Computed values

| Compound | Space group | System | Functional | Calculated minimum direct energy gap [eV] | Median optical excitation energy [eV] |
|---|---|---|---|---|---|
| orthorhombic strontium zinc oxide (Sr3ZnO4) | Amm2 | on the lattice of Ba3ZnO4 | GW (G₀W₀@r2SCAN) | 3.062 | 8.558 |